formula, symmetry, case, functional, remark, result
"aqueous conversion of [Co(C3H4N2)3(H2O)3]²⁺ (octahedral, quartet, ligand bound by 3 ring N, protonated at ring N ×3) to [Co(C3H4N2)3(H2O)3]²⁺ (octahedral, doublet, ligand bound by 3 ring N, protonated at ring N ×3)", -, "ligand, in any protonation state: imidazole", PBE0-D3(BJ)/SMD//B3LYP-D4 with no outer waters, not checked against measurements, standard free energy change ΔG° at 25 °C 44.2 kJ/mol
"amorphous multicomponent oxide with In, Ga and Zn cations in a mole ratio of 3:1:1", -, "O atom (bonded to 3 In and 1 Ga at 1.83 to 2.29 Å), quenched sample no. 8, free of defects", LAK on r2SCAN geometries, such values missed their lab check; a learned potential made the glass, ¹⁷O QCC (C_Q) 2.17 MHz
PH₃ on unpassivated TaC(100), -, "non-dissociative adsorption, θ = 0.78 nm⁻²", vdW-DF2, -, d_min(P_ads-Ta_surf) 2.71 Å
rutile GeO2, P42/mnm, "Tc on Ge's site, charge -1, spin 1, about D2h symmetry, nucleus: O with 3 Ge at 1.87 to 1.92 Å, 3.94 Å from the atom with the most spin, mean of 8 alike", r2SCAN on HSE06 geometries, -, eQV_zz/h at the ¹⁷O nucleus 7.78 MHz; Voronoi spin population of the atom 0.002 electrons